Calculated properties

Calculations on the Mo adatom on Si-terminated C11b MoSi2(112) (top atoms shifted to the lowest form found in the cut's own cell) with r2SCAN + transition-state theory with r2SCAN vibrations (remark: this method missed its lab check on pure metals' adatoms; a lower path may exist; may depend on the cell's size; uses lower magnetic states in which it wasn't relaxed; this form of the face wouldn't be stable in equilibrium; may not be converged with the cell's size) yield a common logarithm of the surface mass-transport product δD (cm³/s) across [11-1] in stoichiometric material at 100 °C of -60.5, a common logarithm of the surface mass-transport product δD (cm³/s) across [11-1] in stoichiometric material at 300 °C of -42.2 and a common logarithm of the surface mass-transport product δD (cm³/s) across [11-1] in stoichiometric material at 400 °C of -37.1. Calculations on the Si vacancy on Si/W-terminated C11b WSi2(110) (ideal cut) with r2SCAN + transition-state theory with r2SCAN vibrations (remark: this method missed its lab check on pure metals' adatoms; this ideal face wouldn't be stable in equilibrium; may not be converged with the cell's size) yield a common logarithm of the surface mass-transport product δD (cm³/s) across [-110] in stoichiometric material at 100 °C of -38.1, a common logarithm of the surface mass-transport product δD (cm³/s) across [-110] in stoichiometric material at 300 °C of -28.3 and a common logarithm of the surface mass-transport product δD (cm³/s) across [-110] in stoichiometric material at 400 °C of -25.6.